| crystal | system | theory | remark | change in adsorption energy from the clean surface (positive if weaker) [eV] |
|---|---|---|---|---|
| adsorbed HCOOH on Mo(321) (cyclopentadienyl precoverage 2.4 nm⁻²) | periodic surface cell of 1.67 square nanometres | r²SCAN+rVV10//rev-vdW-DF2 | the same calculation in rev-vdW-DF2 missed its lab check on clean surfaces; the layer has a lower arrangement that the search missed; the clean surface's cell may differ in width | 0.10 |
| CH3CHOH adsorbed on Rh(111) precovered with 2.5 Me-amd per nm² | 1.57 nm² cell, Me-amd: N,N'-dimethylacetamidinate | rev-vdW-DF2 | this method missed its lab check on clean surfaces; the clean surface's cell may differ in width | 0.04 |
| CH2OH on the Ru(10-15) surface at a p-cymene precoverage of 0.6 molecules nm⁻² | 1.69 nm² cell, cymene: p-cymene | r²SCAN+rVV10//rev-vdW-DF2 | the same calculation in rev-vdW-DF2 missed its lab check on clean surfaces; the search may have missed a lower arrangement of the layer; the clean surface's cell may differ in width | 0.01 |